First-principles data

Si-N bond-breaking reaction in wet etching of silicon nitride (modeled as a Si(NH₂)₂(OH)-NH₂ cluster) by aqueous HF₂⁻ with NH₄⁺, 3 more waters included explicitly, 1 mol dm⁻³ etchant with its components already associated, proceeds associatively; ωB97M-V/SMD//B3LYP-D4 (remark: this method missed its lab check); electronic energy of the pre-reaction complex with respect to the separated reactants: -69.0 kJ/mol; TS1 electronic energy relative to the free reactants (Si-F bond forms): -49.2 kJ/mol; ΔE_elec of the intermediate (adduct) vs. separated reactants: -112.9 kJ/mol; ΔE(TS2, Si–N cleavage) relative to separated reactants: -86.0 kJ/mol; ΔE_elec of the product complex vs. separated reactants: -175.8 kJ/mol
silicon nitride wet-etch step in which water, aided by H₃PO₄, cleaves the Si-N bond of the model cluster Si(NHSiH₃)₂F-NHSiH₃ in aqueous solution, 3 additional explicit water molecules, 1 M etchant, associative mechanism; PBE0-D3(BJ)/SMD//B3LYP-D4 (remark: this method missed its lab check); relative Gibbs energy of transition state 7 (separated reactants = 0), Si–N bond cleavage, 25 °C: 38.1 kJ/mol
InAs (indium(III) arsenide) (space group F4̄3m), under uniaxial compression along [110], all other stress components relaxed; RPBE; compressive load per unit instantaneous area at 12% axial shortening: 9.60 GPa
Al₄Sb₃As (space group P4̄3m), chromium interstitial (Crᵢ), ordered phase of the alloy; DD-RSH-CAM (remark: a lower state may be missing; spin-orbit coupling matters here, and is left out; less sure for a partly filled d or f shell; a charge may not be stable; this method missed its lab check); (2+/+) CTL above the VBM: 0.16 eV; (2+/+) CTL below the CBM: 1.31 eV
Si dangling bond (backed by three C) with added NH2 near the interface of nitrided SiO2 on the polar faces of 4H-SiC, 0.7 Å into 4H-SiC from interface 1, Si face (0001) of 4H-SiC against nitrided SiO₂; DFT-r2SCAN (remark: one site in one model; its depth differs with its charge; this method missed its lab check); N-H bond distance, charge state 0: 1.010 Å; harmonic N-H stretch wavenumber, charge state 0: 3571 1/cm; N-H stretching-mode wavenumber including anharmonicity, charge state 0: 3426 1/cm; harmonic N-D bond-stretching wavenumber, charge state q = 0: 2609 1/cm; N-D local vibrational mode (LVM) frequency with anharmonic correction, charge state 0: 2532 1/cm
gaseous BeF, name: beryllium monofluoride; binary-encounter-Bethe (BEB) theory on G0W0 levels//ωB97X-D3(BJ) (remark: this method missed its lab check); maximum total electron ionization cross section σ_max: 3.08 Å²
cubic scandium(III) oxide, indium interstitial migration, path: the lowest for long-range travel, charge +1; DFT-PBEsol (remark: a rival form or path lies close; not checked against measurements); pressure derivative of the migration barrier, dE_m/dP: 9.2 Å³; minimum ∂Em/∂ε_biax over orientations, (001) plane, tensile strain positive: -121 meV/%; rate of change of the diffusion barrier with equibiaxial tensile strain in the (001) plane, highest value over orientations: -103 meV/%; min. dE_m/dε over orientations (uniaxial stress ∥ [110], tensile ε > 0): -88 meV/%; highest change in migration barrier per unit tensile strain over all orientations, uniaxial stress along [110]: -4 meV/%
(2×1)-reconstructed Si₀.₅Ge₀.₅(100) surface with one H bonded to each dimer atom and 2.4 HCl per nm² added afterward, recoil ejection of H from the surface, PKA: H with 1 H–Ge bond to the surface, depth from topmost atom: 1.84 Å, E_PKA = 3.322 eV, direction: outward normal, cell: 1.22 nm², temperature: 0 K, one trajectory; r2SCAN molecular dynamics; potential energy change at 2.26 fs: 1.03 eV; potential energy change at 5.28 fs: 2.31 eV; potential energy change at 9.81 fs: 2.83 eV; potential energy change at 16.26 fs: 3.04 eV; potential energy change at 24.59 fs: 3.13 eV
TiAl₃ (titanium trialuminide) (space group I4/mmm), substitutional vanadium on the aluminum site, lowest-energy inequivalent site; optB86b-vdW on r2SCAN geometries (remark: not checked against measurements); heat of solution of vanadium (references: bulk V and bulk Al): 0.84 eV
a-In-Zn-O (cation ratio In:Zn = 1:5), O atom (bonded to 4 Zn; 3.54 Å from the defect) (the higher in coupling of 2 such) at interstitial H (charge +1; as a hydroxyl; nearest metals Zn at 2.3 Å, Zn at 2.3 Å, Zn at 2.6 Å, Zn at 2.6 Å and Zn at 2.7 Å); DFT-r2SCAN (remark: such values missed their lab check; a learned potential made the glass); ¹⁷O NMR quadrupolar coupling parameter C_Q: 2.72 MHz; η (EFG): 0.27
GeSe₂ (amorphous), reaction Se-Se + CH3OH → Se-OCH3 + H-Se of one molecule with one Se-Se bond, at one 2.31 Å bond picked for a low product, with the attacked Se bonded to 1 Se and 1 Ge, and the leaving Se to 1 Se and 1 Ge at an angle of 108° to the bond; PBE0-D3(BJ) on r2SCAN+rVV10 geometries (remark: the same calculation in r2SCAN+rVV10 missed its lab check on reaction energies; a learned potential made the glass); reaction energy ΔE referenced to the isolated molecule and the bare glass, negative if favorable: 0.77 eV
CoCl₂* → CoCl* + Cl* on Al/Co-terminated CoAl(110) with 5.5 preadsorbed C₂H₅ per nm², periodic surface cell of 0.91 square nanometres; rev-vdW-DF2 (remark: this method missed its lab check on clean surfaces' barriers; the layer rearranges into a higher form than its reference, and a lower one may exist; the saddle has no imaginary mode on a rigid slab; the search may have missed a lower arrangement of the layer); activation energy from the adsorbed reactant: 0.05 eV